When the scandium indium zinc nitride ScInZnN (space group Cmcm) is calculated with PET-MAD-S 1.6 (machine-learned potential) (remark: doubtful: the cell and its end members may not have kept one structure), the ΔE_mix vs. Cmcm Sc2ZnN and Cmcm In2ZnN is -217.0 meV per atom.